Calculated properties

Calculations on substitutional Al on the Hf site complexed with substitutional Ta on the Hf site (Al(Hf)–Ta(Hf)) in monoclinic hafnium(IV) oxide [P21/c, no. 14] with HSE yield an E_bind (energy cost of separating the pair) for (Al(Hf)–Ta(Hf)) (q = +1) formed from Al(Hf) (q = 0) + Ta(Hf) (q = +1) of 0.19 eV, an E_bind (energy cost of separating the pair) for (Al(Hf)–Ta(Hf)) (q = 0) formed from Al(Hf) (q = -1) + Ta(Hf) (q = +1) of 0.41 eV, an E_bind (energy cost of separating the pair) for (Al(Hf)–Ta(Hf)) (q = -1) formed from Al(Hf) (q = -1) + Ta(Hf) (q = 0) of 0.12 eV and an E_bind (energy cost of separating the pair) for (Al(Hf)–Ta(Hf)) (q = -2) formed from Al(Hf) (q = -1) + Ta(Hf) (q = -1) of -0.08 eV.